First-principles data

Calculations on hexagonal BN (under biaxial strain of +1% in the (0001) plane) with LDA yield an energy relative to the unstrained cell of 5.869 meV/atom and a mean in-plane stress, positive in tension of 10.93 GPa.

With PBE, we obtain for As3F3Ga4 (C2) a volume of 20 Å³ per atom.